Ga2 S2 Te1 (space group I4_1md), substitutional Bi on the Te site (Bi_Te), 1-in-8 replacement by r2SCAN → substitutional energy 1.2 eV
stannite Cu2HgSnTe4, substitutional Pd on the Hg site (Pd_Hg), 1-in-4 replacement by r2SCAN+rVV10 → substitutional energy 0.2 eV
InAsS4 (space group I-4), Ga substituting for In, 1 in 5 by vdW-DF-C09 (remark: doubtful: it includes the strain energy of another functional's geometry) → substitutional energy -0.4 eV
C6 Cr23 (space group Fm-3m), substitutional Pb on the Cr site (Pb_Cr) (4-fold site), 1-in-23 replacement by optB86b-vdW (remark: doubtful: it includes the strain energy of another functional's geometry) → substitutional energy 2.3 eV
2H-niobium disulfide (space group P6_3/mmc), substitutional Bi on the S site (Bi_S), 1-in-16 replacement by vdW-DF-cx (remark: doubtful: it includes the strain energy of another functional's geometry) → substitutional energy 1.9 eV
tantalum disilicide (space group P3_212), substitutional Lu on the Ta site (Lu_Ta), 1-in-9 replacement by PBEsol → substitutional energy 0.6 eV
CrNbCN (space group P4/mmm), H substituting for N, 1 in 8 by PBEsol → substitutional energy 1.0 eV
RbKAg2Te2 (space group P-3m1), Mn substituting for Ag, 1 in 8 by HSE06 (remark: doubtful: it includes the strain energy of another functional's geometry) → substitutional energy 1.0 eV
Al1 As2 In3 P2 (space group Amm2), substitutional Sn on the In site (Sn_In) (site 2 of 2), 1-in-12 replacement by PET-MAD-S 1.6 (machine-learned potential) → substitutional energy 0.6 eV
stannite-type CuZn2InS4, substitutional Ga on the Zn site (Ga_Zn), 1-in-8 replacement by LDA (remark: doubtful: it includes the strain energy of another functional's geometry) → substitutional energy 1.3 eV
Bi4 S1 Te5 (space group P1), substitutional Sn on the Bi site (Sn_Bi) (site 4 of 4), 1-in-12 replacement by r2SCAN+D3(BJ) (remark: doubtful) → substitutional energy 0.2 eV
Hf1 Se2 Ta1 Te2 (space group P2/m), substitutional Lu on the Hf site (Lu_Hf), 1-in-4 replacement by r2SCAN+D3(BJ) → substitutional energy -0.8 eV
Al3 Ru2 (space group I4/mmm), substitutional In on the Ru site (In_Ru), 1-in-10 replacement by r2SCAN → substitutional energy 2.8 eV
Cu1 In1 Y4 (space group P2_1/m), substitutional Sr on the Y site (Sr_Y) (12-fold site), 1-in-16 replacement by HSE06 → substitutional energy 0.6 eV
tetragonal SrTiO3 (space group I4/mcm), Te substituting for Ti, 1 in 8 by HSE06 (remark: doubtful: it includes the strain energy of another functional's geometry) → substitutional energy 9.1 eV
Si1 Ta1 W1 (space group Pnma), substitutional Nb on the Ta site (Nb_Ta), 1-in-8 replacement by LDA (remark: doubtful: it includes the strain energy of another functional's geometry) → substitutional energy -0.1 eV
B2 IrAl (space group Pm-3m), Mo substituting for Al, 1 in 16 by SevenNet-0 (machine-learned potential) → substitutional energy 1.5 eV
Ag2HPS4 (space group P1), Si substituting for P, 1 in 4 by PBEsol → substitutional energy -0.6 eV
Hf1 O8 Si2 Ti1 (space group Pm), substitutional S on the O site (S_O) (site 8 of 8), 1-in-32 replacement by r2SCAN+D3(BJ)-ATM → substitutional energy 4.9 eV
As2 Rh1 Sc6 (space group P31m), substitutional Ti on the Sc site (Ti_Sc) (12-fold site), 1-in-18 replacement by r2SCAN+SOC (remark: doubtful: it includes the strain energy of another functional's geometry) → substitutional energy 0.2 eV
Al1 Ga1 P1 Sb1 (space group P-4m2), substitutional Si on the P site (Si_P) (next to 4 Al), 1-in-8 replacement by LDA → substitutional energy 1.8 eV
rutile vanadium dioxide, substitutional Y on the vanadium site (Y_V), 1-in-8 replacement by r2SCAN → substitutional energy -1.6 eV
Cu1 Nb1 Ru2 (space group P4/mmm), substitutional Ag on the Ru site (Ag_Ru), 1-in-16 replacement by r2SCAN → substitutional energy 0.6 eV
Pt2Si (space group P31m), Re substituting for Pt (4-fold site), 1 in 18 by PBEsol → substitutional energy 2.0 eV
lutetium tantalate (space group P2/c), substitutional Rh on the Lu site (Rh_Lu), 1-in-4 replacement by MACE-MPA-0 (machine-learned potential) → substitutional energy 8.6 eV
Si1 Y2 Zn5 (space group P2_1/m), substitutional Al on the Zn site (Al_Zn) (3-fold site), 1-in-20 replacement by HSE06 → substitutional energy -0.2 eV
La2CuO4 (space group Cmce), Bi substituting for Cu, 1 in 4 by r2SCAN → substitutional energy 2.2 eV
Ag1 Pd2 Sc2 (space group P4/mbm), substitutional Fe on the Pd site (Fe_Pd), 1-in-12 replacement by HSE06 (remark: doubtful) → substitutional energy 3.5 eV
fluorite-type PtAl2 (space group Fm-3m), Zn substituting for Pt, 1 in 8 by PBEsol → substitutional energy 2.4 eV
In2 Pt3 (space group P6_3/mmc), substitutional Sb on the In site (Sb_In) (site 3 of 3), 1-in-16 replacement by PET-OMat-S (machine-learned potential) → substitutional energy 0.5 eV
Sc5 Te8 (space group C2/m), substitutional P on the Te site (P_Te) (site 2 of 3), 1-in-16 replacement by WC (remark: doubtful: it includes the strain energy of another functional's geometry) → substitutional energy 1.6 eV
Co2 P1 Si1 Y1 (space group I4mm), substitutional S on the P site (S_P), 1-in-5 replacement by r2SCAN (remark: doubtful) → substitutional energy 0.6 eV